Computed values

PBE+D3(BJ) predicts that a sheet of BiSbS3 (R3m) (2 layers) has a mean distance to the nearest neighbour of 2.735 Å, a height between the outermost atoms of 15.72 Å and a mean spacing of the layers of 9.153 Å.
GGA-PBEsol predicts that a (11-20)-oriented surface of indium gallium carbide InGa3C3 (#187) (slab thickness = 5.2 Å) has a mean distance to the nearest neighbour of 2.019 Å, a distance between the film's outermost nuclei of 3.960 Å and a shortest distance between two atoms of 1.960 Å.
GGA-PBEsol predicts that a (111)-oriented surface of L12 hafnium trialuminide (slab thickness = 11.7 Å) has a mean distance to the nearest neighbour of 2.817 Å, a distance between the film's outermost nuclei of 9.777 Å and a shortest distance between two atoms of 2.760 Å.
PBE+D3(BJ) gives a 2D slab of SnNbSe2Te2 (#10) (layer number N = 1) a mean distance to the nearest neighbour of 2.687 Å, a height between the outermost atoms of 3.660 Å, a lattice constant a of 3.633 Å and a lattice constant b of 7.008 Å.
r²SCAN gives a (100)-oriented surface of strontium scandium silicide SrScSi4 (#119) (slab thickness = 4.2 Å) a mean distance to the nearest neighbour of 2.532 Å, a distance between the film's outermost nuclei of 3.044 Å and a shortest distance between two atoms of 2.322 Å.
GGA-PBEsol predicts that a (100)-oriented surface of Si5C3Ge2 (#5) (slab thickness = 7.6 Å) has a mean distance to the nearest neighbour of 1.970 Å, a distance between the film's outermost nuclei of 6.654 Å and a shortest distance between two atoms of 1.788 Å.
PBE+D3(BJ) gives a sheet of Cd2ZnCl6 (C2/m) (2 layers) a mean distance to the nearest neighbour of 2.524 Å, a height between the outermost atoms of 8.756 Å and a mean spacing of the layers of 5.896 Å.
r²SCAN predicts that a (11-20)-oriented surface of indium gallium aluminum phosphide InGa3AlP5 (#160) (slab thickness = 7.8 Å) has a mean distance to the nearest neighbour of 2.352 Å, a distance between the film's outermost nuclei of 6.828 Å and a shortest distance between two atoms of 2.311 Å.
PBE+D3(BJ) gives a 2D slab of GaTlSeTe (#160) (2L) a mean distance to the nearest neighbour of 2.662 Å, a height between the outermost atoms of 13.65 Å and a mean spacing of the layers of 8.345 Å.
GGA-PBEsol predicts that the (11-20) surface of Al2NP (R3m) (3.4 Å film) has a mean distance to the nearest neighbour of 1.927 Å, a distance between the film's outermost nuclei of 2.659 Å and a shortest distance between two atoms of 1.801 Å.
GGA-PBEsol gives a (11-20)-oriented surface of In3AsSb2 (#156) (slab thickness = 6.8 Å) a mean distance to the nearest neighbour of 2.730 Å, a distance between the film's outermost nuclei of 5.208 Å and a shortest distance between two atoms of 2.618 Å.
GGA-PBE predicts that a (100)-oriented surface of chromium boride Cr3B4 (#71) (slab thickness = 7.3 Å) (remark: doubtful) has a mean distance to the nearest neighbour of 1.905 Å, a distance between the film's outermost nuclei of 6.036 Å and a shortest distance between two atoms of 1.713 Å.
GGA-PBEsol predicts that a (11-20)-oriented surface of intermetallic NiPt (#166) (slab thickness = 6.7 Å) has a mean distance to the nearest neighbour of 2.506 Å, a distance between the film's outermost nuclei of 5.225 Å and a shortest distance between two atoms of 2.434 Å.
r²SCAN gives the (0001) surface of WMo2 (P-3m1) (8.2 Å film) a mean distance to the nearest neighbour of 2.583 Å, a distance between the film's outermost nuclei of 6.797 Å and a shortest distance between two atoms of 2.465 Å.
r²SCAN predicts that a (100)-oriented surface of scandium indium aluminum nitride Sc2In2AlN5 (#12) (slab thickness = 4.6 Å) has a mean distance to the nearest neighbour of 2.081 Å, a distance between the film's outermost nuclei of 3.581 Å and a shortest distance between two atoms of 1.894 Å.
LDA predicts that the (001) surface of InGaAlN3 (P21) (14.6 Å film) has a mean distance to the nearest neighbour of 1.901 Å, a distance between the film's outermost nuclei of 13.24 Å and a shortest distance between two atoms of 1.777 Å.
r²SCAN gives a (101)-oriented surface of thorium germanide Th3Ge2 (#127) (slab thickness = 5.5 Å) a mean distance to the nearest neighbour of 2.864 Å, a distance between the film's outermost nuclei of 4.394 Å and a shortest distance between two atoms of 2.566 Å.
PBE+D3(BJ) predicts that a sheet of PtPBr (P3m1) (2 layers) has a mean distance to the nearest neighbour of 2.483 Å, a height between the outermost atoms of 9.095 Å and a mean spacing of the layers of 6.040 Å.
GGA-PBE predicts that a (10-11)-oriented surface of TiO2 (titania) (#152) (slab thickness = 7.8 Å) has a mean distance to the nearest neighbour of 1.821 Å, a distance between the film's outermost nuclei of 5.257 Å and a shortest distance between two atoms of 1.808 Å.
GGA-PBEsol gives the (100) surface of Ga2AlP3 (I-4m2) (3.9 Å film) a mean distance to the nearest neighbour of 2.285 Å, a distance between the film's outermost nuclei of 3.409 Å and a shortest distance between two atoms of 2.277 Å.
PBE+D3(BJ) gives a 2D slab of Bi2TeSe2 (#12) (2L) a mean distance to the nearest neighbour of 2.932 Å, a height between the outermost atoms of 17.22 Å and a mean spacing of the layers of 9.816 Å.
GGA-PBE predicts that a (11-20)-oriented surface of Al2Ga2SbAs3 (#160) (slab thickness = 6.2 Å) has a mean distance to the nearest neighbour of 2.497 Å, a distance between the film's outermost nuclei of 4.988 Å and a shortest distance between two atoms of 2.447 Å.
GGA-PBE gives the (010) surface of FeB-type HfSi (Pnma) (7.6 Å film) a mean distance to the nearest neighbour of 2.548 Å, a distance between the film's outermost nuclei of 5.845 Å and a shortest distance between two atoms of 2.417 Å.
GGA-PBEsol gives a (110)-oriented surface of beta-lutetium pyrosilicate (slab thickness = 10.6 Å) a mean distance to the nearest neighbour of 1.728 Å, a distance between the film's outermost nuclei of 9.530 Å and a shortest distance between two atoms of 1.618 Å.